Calculated properties

At the r2SCAN on HSE06 geometries level, a substitutional Pd impurity at the Si site (Pd_Si) in beta-trisilicon tetranitride (charge 0, spin 1, about C1 symmetry, nucleus: N with 2 Si at 1.72 to 1.73 Å and 1 Pd at 1.98 Å, 1.98 Å from the atom with the most spin) (remark: the ground state is unsure; in a test radical the isotropic part was over 25% off the all-electron value) shows an isotropic ¹⁴N hyperfine coupling a of 9.38 MHz and an axial ¹⁴N hyperfine coupling b (A∥ = a + 2b) of 3.44 MHz.
At the RPBE//rev-vdW-DF2 level, SiHI2 on CoSi2(111), Si-terminated, precovered with iPr-dad (0.7 nm⁻²) (1.49 nm² cell, iPr-dad: 1,4-diisopropyl-1,4-diazabutadiene) (remark: the same calculation in rev-vdW-DF2 missed its lab check on clean surfaces) shows a formation energy (against HI(g), SiH4(g) and H2(g)) of -1.70 eV.
At the rev-vdW-DF2 level, a F monomer on the bare WC(0001) surface with W termination (remark: the same calculation in r2SCAN+rVV10 missed its lab check on barriers) shows a hopping diffusion barrier in the easiest direction of 0.444 eV.
According to hybrid DFT (HSE06), a H interstitial (H_i) in periclase (magnesium monoxide) (μ_tot(q = +1) = 0 μB, μ_tot(q = 0) = 1 μB) (remark: one charge is never the lowest (negative U); such energies were too low in their lab check) has a vertical photoionization energy (electron release from charge 0) of 4.95 eV and a vertical emission energy if radiative (hole capture at charge 0) of 1.59 eV.